DFT results

PBEsol predicts that a (11-20)-oriented rhombohedral silver hydrogen fluoride surface (R-3m, no. 166) (7.4 Å slab) has an EA of 4.17 eV. PBEsol predicts that the (110) surface of ZrTiSi4 (C2/m) (7.0 Å film) has an electron work function of 3.24 eV. RPBE predicts that the (110) surface of Ti2MnCo (P4/mmm) (8.4 Å film) has a density of states within about 0.2 eV of the Fermi energy of 0.783 states/eV per atom, a spin polarization near the Fermi level of -35.16 % and a largest single-site spin moment (m_max) of 2.439 μ_B. PET-OMat-S (machine-learned potential) predicts that orthorhombic Nb3CN2 (Immm, no. 71) has a bulk modulus K of 277 GPa. PBE+D3(BJ) gives a 2D form of α-gallium(II) telluride (1 layer thick) a cleaving energy of 0.45 J/m2. r²SCAN gives a neutral tantalum-site vacancy (V_Ta) in trigonal TiTaNb2N4 (P3m1, no. 156) (32-atom simulation cell) a density of states within about 0.4 eV of the Fermi energy of 0.346 states/eV per atom. PBEsol predicts that a neutral germanium-on-silicon antisite defect (Ge_Si) (next to 2 Ge and 2 Si) in orthorhombic Ge3Si5 (Pmm2, no. 25) (biaxially strained by +1.5% in the (001) plane, cell of 32 atoms) has an average outward displacement of the defect's nearest neighbors of 0.040 Å and a largest displacement magnitude among host-lattice atoms of 0.040 Å. LDA gives a neutral vanadium-site vacancy (v_V) (4-fold site) in rhombohedral VCoNiSi3 (R3m, no. 160) (vs. pure elements, 36 atoms/cell) (remark: doubtful: it includes the strain energy of another functional's geometry) a ΔEf of 1.93 eV.